Within transition-state theory on optB88-vdW//r2SCAN+rVV10, the reaction O-[C3H9Si]* + HfCp2Cl2 → O-Hf(C5H5)2Cl* + [C3H9Si]Cl (HfCp2Cl2 = dichlorobis(cyclopentadienyl)hafnium) at a full inhibitor layer of (dimethylamino)trimethylsilane (bound by SiMe3(NMe2) + H* → SiC3H9* + C2H7N; 2.8 per nm²) on a-SiO2 (4.1 OH/nm²) (at a gas pressure of 10 Pa, in a 1.45 nm² simulation cell) (remark: not checked against measurements; a higher saddle may lie on the way; one patch of a glass that a learned potential made; the slab has a lower form; with estimated vibrations) is found to have an activation energy of the reaction from the adsorbed state, from the local Arrhenius slope at 250 °C of 2.63 eV, a log k (base 10, k in s⁻¹) for the surface reaction from the adsorbed state at 250 °C of -14.8, a log10 of the reverse rate constant in s⁻¹ at 250 °C of -4.6 and a log10 of the reaction probability at 250 °C of -25.4.

The reaction Hf(NEtMe)4 → C12H31HfN4* + H* (by C-H scission; Hf(NEtMe)4 = tetrakis(ethylmethylamido)hafnium) on clean Cu(100) (at a gas pressure of 10 Pa, in a 1.01 nm² simulation cell) was studied in transition-state theory on rev-vdW-DF2//r2SCAN+rVV10 (remark: this method missed its lab check on sticking probabilities; crowded by its periodic images; with estimated vibrations), where its activation energy of the reaction from the adsorbed state, from the local Arrhenius slope at 250 °C equals 0.94 eV, its log k (base 10, k in s⁻¹) for the surface reaction from the adsorbed state at 250 °C equals 3.4, its log10 of the reverse rate constant in s⁻¹ at 250 °C equals 5.3 and its log10 of the reaction probability at 250 °C equals -4.9.

The reaction TiCl4 → TiCl4* (between the inhibitors) at a full inhibitor layer of bis(dimethylamino)dimethylsilane (bound by SiMe2(NMe2)2 → SiC6H17N2* + ½ H2; 1.9 per nm²) on clean Ru(0001) (at a gas pressure of 10 Pa, in a 1.57 nm² simulation cell) was studied in transition-state theory on r2SCAN+rVV10 (remark: not checked against measurements; from a constrained structure, not a true saddle; the adsorbed precursor is ionized, so this holds only at about one per cell; the inhibitors move aside, over an unknown barrier; the top may be a constrained point on the way into the layer; with estimated vibrations), where its activation energy of the reaction from the adsorbed state, from the local Arrhenius slope at 250 °C equals 0.07 eV, its log10 of the frequency factor for reaction of the adsorbed molecule in s⁻¹ at 250 °C equals 13.0 and its log k (base 10, k in s⁻¹) for the surface reaction from the adsorbed state at 250 °C equals 12.4.

The reaction [C6H5S]* + MoCl5 → Cl* + [C6H5S]MoCl4 at a full inhibitor layer of benzenethiol (bound by PhSH + OH* → C6H5S* + H2O; 2.7 per nm²) on a-Al2O3 (7.2 OH/nm²) (at a gas pressure of 10 Pa, in a 1.11 nm² simulation cell) was studied in transition-state theory on HSE06-D3(BJ)//r2SCAN+rVV10 (remark: not checked against measurements; a higher saddle may lie on the way; a lower path may exist; from a constrained structure, not a true saddle; one patch of a glass that a learned potential made; the slab has a lower form; the top may be a constrained point on the way into the layer; with estimated vibrations), where its activation energy of the reaction from the adsorbed state, from the local Arrhenius slope at 400 °C equals 1.07 eV, its log k (base 10, k in s⁻¹) for the surface reaction from the adsorbed state at 400 °C equals 7.1 and its log10 of the reaction probability at 400 °C equals -0.1.

Within transition-state theory on HSE06-D3(BJ)//r2SCAN+rVV10, the reaction [C4H10N]H* + RuO4 → [C4H10N]ORuO2(OH)* at a full inhibitor layer of butylamine (bound by BuNH2 → C4H11N*; 1.7 per nm²), less one molecule per cell, on amorphous Si3N4 with 4.3 NH2 and 4.3 NH per nm² (1.16 nm² cell, gas at 10 Pa) (remark: not checked against measurements; a higher saddle may lie on the way; a lower path may exist; an unconfirmed saddle; its edge-sharing tetrahedra may be unusually reactive; one patch of a glass that a learned potential made; the adsorbed precursor is ionized, so this holds only at about one per cell; the slab has a lower form; with estimated vibrations) is found to have an activation energy of the reaction from the adsorbed state, from the local Arrhenius slope at 250 °C of 0.73 eV and a log k (base 10, k in s⁻¹) for the surface reaction from the adsorbed state at 250 °C of 4.1.

The reaction HfCl4 → HfCl3* + Cl* at a full inhibitor layer of benzotriazole (bound by benzotriazole → C6H5N3*; 2.0 per nm²), less one molecule per cell, on clean W(110) (at a gas pressure of 10 Pa, in a 1.48 nm² simulation cell) was studied in transition-state theory on rev-vdW-DF2//r2SCAN+rVV10 (remark: not checked against measurements; with estimated vibrations), where its activation energy of the reaction from the adsorbed state, from the local Arrhenius slope at 250 °C equals 0.47 eV, its log k (base 10, k in s⁻¹) for the surface reaction from the adsorbed state at 250 °C equals 8.6, its log10 of the reverse rate constant in s⁻¹ at 250 °C equals 12.5 and its log10(forward TOF / s⁻¹) at 250 °C, without the back reaction equals 4.1.

Within transition-state theory on rev-vdW-DF2//r2SCAN+rVV10, the reaction Mo(NtBu)2(NMe2)2 → Mo(NtBu)2(NMe2)* + NMe2* (Mo(NtBu)2(NMe2)2 = bis(tert-butylimido)bis(dimethylamido)molybdenum) at a full inhibitor layer of 3-hexyne (bound by hexyne → C6H9* + ½ H2; 2.8 per nm²) on bare (100) face of TiN (at a gas pressure of 10 Pa, in a 1.78 nm² simulation cell) (remark: not checked against measurements; an unconfirmed saddle; its electronic state is in doubt; the inhibitors move aside, over an unknown barrier; with estimated vibrations) is found to have an activation energy of the reaction from the adsorbed state, from the local Arrhenius slope at 250 °C of 2.38 eV, a log k (base 10, k in s⁻¹) for the surface reaction from the adsorbed state at 250 °C of -14.3 and a log10(forward TOF / s⁻¹) at 250 °C, without the back reaction of -25.1.

Within transition-state theory on r2SCAN+rVV10, the reaction C2H5O* + H2O → EtOH + OH* at a full inhibitor layer of ethanol (bound by EtOH + OH* → C2H5O* + H2O; 5.9 per nm²) on amorphous HfO2 with 6.7 OH per nm² (1.19 nm² cell, gas at 10 Pa) (remark: this method missed its lab check on layers' densities and losses; one patch of a glass that a learned potential made; the reference surface relaxed to a lower form) is found to have an activation energy of the reaction from the adsorbed state, from the local Arrhenius slope at 250 °C of 0.64 eV, a log10 of the frequency factor for reaction of the adsorbed molecule in s⁻¹ at 250 °C of 13.0, a log k (base 10, k in s⁻¹) for the surface reaction from the adsorbed state at 250 °C of 6.8, a log10 of the reverse rate constant in s⁻¹ at 250 °C of 12.1, an Arrhenius activation energy for desorption of the gaseous product at 250 °C of 0.57 eV and a log10 of the product desorption prefactor in s⁻¹ (250 °C) of 17.5.